| compound | symmetry | case | functional | volume per atom [Å3/atom] |
|---|---|---|---|---|
| Sc$_{4}$Al$_{3}$N$_{7}$ | R$\bar{3}$m | R$\bar{3}$m ordered phase, 29% dissimilar pairs | DFT-r2SCAN | 10.1 |
| Pt$_{3}$PdSiGe$_{3}$ | Pm | - | PET-OMat-S (machine-learned potential) | 16.4 |